{"formula": "VTaNb₂N₄", "sg": "P6̄m2, #187", "case": "P-6m2 order with 18% unlike pairs", "xc": "LAK", "remark": "doubtful: it includes the strain energy of another functional's geometry", "energy relative to the P3m1 order with 9% unlike pairs [meV/atom]": 0.460}
{"formula": "Cr₂WMoN₄", "sg": "P3m1, #156", "case": "P3m1 order with 4% unlike pairs", "xc": "DFT (LDA)", "remark": "doubtful: it includes the strain energy of another functional's geometry", "energy relative to the P3m1 order with 9% unlike pairs [meV/atom]": 3.749}
{"formula": "TiV₂MoN₄", "sg": "P3m1, #156", "case": "P3m1 order with 4% unlike pairs", "xc": "SevenNet-l3i5 (machine-learned potential)", "energy relative to the P3m1 order with 9% unlike pairs [meV/atom]": 5.609}